Calculated properties

compound; symmetry; case; method; remark; result
Al3Li; Pm-3m; no deviation from stoichiometry; r²SCAN + transition-state theory with r²SCAN vibrations; "this method missed its lab check on diffusion in compounds; a lower path may exist"; "Ea of the formula-unit net-transport diffusivity (not tracer) at 300 °C 1.84 eV; common logarithm of the net-transport formula-unit diffusivity (not a tracer diffusivity) in cm²/s at 100 °C -25.5; common logarithm of the net-transport formula-unit diffusivity (not a tracer diffusivity) in cm²/s at 300 °C -16.7; common logarithm of the net-transport formula-unit diffusivity (not a tracer diffusivity) in cm²/s at 400 °C -14.3; frequency factor D0 for net diffusion of complete formula units, not tracer diffusion 0.3 cm²/s; Va of Df.u. (net-transport diffusivity of whole formula units, not tracer) 1.00 atomic volumes"
4H-SiC; P63mc; interstitial C, 4H polytype, charge 0, Cs symmetry, local vibrational mode: the 2nd highest of 4, an asymmetric Si-C-Si stretch; r2SCAN; the ground state's spin is unsure; "KE(defect C)/KE(mode) 0.76; fraction of the mode's kinetic energy on a Si atom 1.77 Å from the defect's C atom (larger fraction of 2 such atoms) 0.10; mode KE fraction on one Si at 1.77 Å from defect C (lower of 2 values) 0.10; vibration angle of the defect's C atom with respect to the c-axis 90 °"
GaP; F-43m; Zr on Ga's site at the intrinsic stacking fault on (111), charge +1; r²SCAN (VASP); -; "Bader charge on Zr at the site closest to the fault plane 1.8 e; closest zirconium–phosphorus contact at the position nearest the plane of the fault 2.513 Å; Zr off-site displacement (site nearest the fault plane) 0.07 Å; Q_Bader(Zr), far from the fault 1.8 e; shortest Zr–P bond length far from the fault 2.510 Å; off-site shift Δr(Zr) at a site remote from the fault 0.01 Å"
hafnon (hafnium silicate); -; V_{Hf}, charge +1, spin 1/2, about C1 symmetry, nucleus: Hf with 8 O at 2.11 to 2.29 Å, 4.22 Å from the atom with the most spin; HSE06; "the state is in doubt; the isotropic part lacks core polarization"; "¹⁷⁷Hf A-tensor eigenvalue of smallest magnitude -1.03 MHz; hafnium-177 hyperfine interaction tensor eigenvalue with the middle absolute value -1.40 MHz; ¹⁷⁷Hf A-tensor eigenvalue of largest magnitude -1.50 MHz"
individual Pd atom on the (0001) surface of Co; -; not reacted with the substrate; r²SCAN+rVV10; this method missed its lab check; adsorption energy relative to the isolated gas-phase atom (positive = exothermic) 3.89 eV
amorphous TiO2 with 4.1 OH per nm²; -; "tetrakis(dimethylamido)titanium adsorbed on a full inhibitor layer of butanethiol (bound by BuSH + OH* → C4H9S* + H2O; 2.7 per nm²), 1.46 nm² cell"; transition-state theory on r²SCAN+rVV10; "not checked against measurements; one patch of a glass that a learned potential made; with estimated vibrations"; "Arrhenius desorption activation energy of the intact molecule at 250 °C 1.38 eV; log10(ν_des / s⁻¹) for desorption of the intact molecule at 250 °C 24.3; decadic logarithm of the molecular desorption rate constant in s⁻¹ at 150 °C 7.9; decadic logarithm of the molecular desorption rate constant in s⁻¹ at 250 °C 11.1"
S substituting for one Ru atom at a depth of 0.7 Å in Ru(10-10); -; S shifts off the site during geometry optimization; rev-vdW-DF2; -; "height of S relative to the top atomic plane of the clean surface 0.70 Å; distance of S from the ideal lattice position 1.38 Å; minimum S–Ru interatomic distance 2.53 Å; atoms-in-molecules (AIM) charge of sulfur -0.56 e; largest shift in a host atom's position 0.13 Å"
an adatom of O on free-standing monolayer PdSe2 (pentagonal); -; -; rev-vdW-DF2; -; equilibrium charge state at midgap 0.00 e
osmium (Os); P63/mmc; freestanding 0.81-nm-diameter nanowire oriented along the [2-1-10] direction, 10 atoms per unit cell; RPBE on rescaled r²SCAN geometries; this method missed its lab check on elements' work functions; workfunction ϕ 4.86 eV
dissociative electron ionisation of an isolated TiI4 molecule into TiI3⁺, atomic iodine and 2 outgoing electrons; -; -; ωB97M-V//ωB97X-D3(BJ); "not checked against measurements; includes a large, rough spin-orbit shift"; 0 K thermochemical threshold energy 10.65 eV
O interstitial in amorphous In2O3; -; site whose q = 0 relaxed structure is a peroxide, In–O distances 2.15 and 2.40 Å to one O and 2.20, 2.23 and 2.26 Å to its partner; DD-PBE0; "a learned potential made the glass; not checked against measurements, and a related check on crystals missed; a single hole may be bound too weakly; one site in one model"; "transition level ε(0/-) measured down from the CBM 0.16 eV; transition level ε(-/2-) measured down from the CBM 1.19 eV; transition level ε(0/-) measured from the VBM 2.37 eV; transition level ε(-/2-) measured from the VBM 1.35 eV"
AlHMe2 adsorbed on α-cristobalite SiO2(101) with 2.4 OSiMe3 and 2.4 OH per nm²; -; non-dissociative adsorption, θ = 0.61 nm⁻²; HSE06-D3//r²SCAN+rVV10; "not checked against measurements; distant slab atoms move, so it may depend on the cell's size; one of several forms of this termination; counts from the monomer, though the vapour can be largely dimers"; adsorption energy (negative if bound) -1.17 eV